DFT results

## Ga3AlPAs3 [Amm2]
DFT (r2SCAN) results
remark: without LO-TO splitting
top optical phonon: 381 cm-1